Calculated properties

compound  symmetry  functional  result  experiment
Cu6ZnAl3  P21/m  r2SCAN meta-GGA  G 60 GPa; Young modulus 157 GPa  -
Ni6BeSi  P4/mmm  r2SCAN meta-GGA  G 105 GPa; Young modulus 273 GPa  -
Ca3MgTe4  R-3m  r2SCAN meta-GGA  G 26 GPa; Young modulus 65 GPa  -
PrCo12B6  R-3m  r2SCAN meta-GGA  G 122 GPa; Young modulus 306 GPa  -
PbMn2O6  P-31m  r2SCAN meta-GGA  G 90 GPa; Young modulus 231 GPa  -
Ta3O8  Pmma  r2SCAN meta-GGA  G 79 GPa; Young modulus 209 GPa  -
ZnAl2Se2S2  C2  r2SCAN+rVV10  G 30 GPa; Young modulus 75 GPa  -
fluorite-type CoSi2  Fm-3m  DFT (PBEsol)  G 75 GPa; Young modulus 201 GPa  Young's modulus 160 GPa
Cs2PtS2  Immm  r2SCAN+rVV10  G 19 GPa; Young modulus 49 GPa  -
AlS (aluminium monosulfide)  R3m  r2SCAN+D4  G 21 GPa; Young modulus 51 GPa  -
HfTe3  P21/m  r2SCAN+rVV10  G 20 GPa; Young modulus 50 GPa  -
Heusler TiMnCo2  Fm-3m  r2SCAN meta-GGA  G 97 GPa; Young modulus 243 GPa  -
Hf2TiN  P63/mmc  r2SCAN meta-GGA  G 89 GPa; Young modulus 224 GPa  -
defect chalcopyrite cadmium indium telluride  -  r2SCAN+rVV10  G 15 GPa; Young modulus 38 GPa  -
CdBeS2  Pna21  r2SCAN meta-GGA  G 35 GPa; Young modulus 90 GPa  -
SrTi(AsO4)2  C2/m  r2SCAN meta-GGA  G 45 GPa; Young modulus 108 GPa  -
YPd2Si2  I4/mmm  r2SCAN meta-GGA  G 60 GPa; Young modulus 157 GPa  -
BaIn2F8  C2/m  r2SCAN meta-GGA  G 37 GPa; Young modulus 100 GPa  -
Sn2Te3  P4/nmm  r2SCAN+rVV10  G 14 GPa; Young modulus 39 GPa  -
CaIrIn4  Pmma  r2SCAN meta-GGA  G 40 GPa; Young modulus 101 GPa  -
K2PbO3 (potassium metaplumbate)  Cmc21  r2SCAN+rVV10  G 20 GPa; Young modulus 52 GPa  -
Co8GaGe7  R3  r2SCAN meta-GGA  G 90 GPa; Young modulus 229 GPa  -
Ca3Au  Pnma  r2SCAN+rVV10  G 11 GPa; Young modulus 30 GPa  -
As4O5Cl2  P21/c  r2SCAN+rVV10  G 8 GPa; Young modulus 19 GPa  -
ZnMnCr4S8  F-43m  r2SCAN meta-GGA  G 42 GPa  -
Mg3In2Se6  P-3m1  r2SCAN meta-GGA  G 16 GPa; Young modulus 41 GPa  -
AgS2  Pa-3  r2SCAN+rVV10  G 23 GPa; Young modulus 62 GPa  -
BiNiO(AsO4)  P-1  r2SCAN+U  G 41 GPa; Young modulus 104 GPa  -
Sr2RuTaO6  P4/mmm  r2SCAN meta-GGA  G 93 GPa; Young modulus 240 GPa  -
PaVO5  Pbcm  r2SCAN+rVV10  G 66 GPa; Young modulus 175 GPa  -
Li3Sc5Se8  R-3m  r2SCAN meta-GGA  G 43 GPa; Young modulus 105 GPa  -
ZnFeSn2O6  P1  r2SCAN+U  G 51 GPa; Young modulus 139 GPa  -